the aqueous cleavage of the Ge-Se bond of GeH2(OH)-SeGeH3 (a cluster model of GeSe) by OH⁻, 3 further explicit waters, etchant at 1 mol/L, direct path with no adduct by ωB97M-V/C-PCM//B3LYP-D4 (remark: this method missed its lab check; the change with temperature is unreliable) -> log10 of the Eyring rate constant per bond (s⁻¹) at 80 °C and 1 M etchant 6.7
amorphous Ga-Zn oxide (Ga:Zn = 1:2), O atom (bonded to 1 Ga and 3 Zn at 1.93 to 2.04 Å), defect-free, quenched sample 5 by LAK on r²SCAN geometries (remark: such values missed their lab check; a learned potential made the glass) -> nuclear quadrupole coupling constant C_Q of ¹⁷O -2.04 MHz